DFT results

Within r2SCAN meta-GGA, the (010) surface of In3AlN3P (space group Cm) (7.1 Å film) is found to have an average distance from each atom to its closest neighbor of 1.937 Å, a slab thickness between the outermost nuclei of 6.205 Å and a shortest interatomic contact of 1.657 Å.
Within r2SCAN meta-GGA, a (001)-oriented PbF₃ surface (space group #225) (4.5 Å thick film) is found to have a surface energy of 0.26 J/m^2.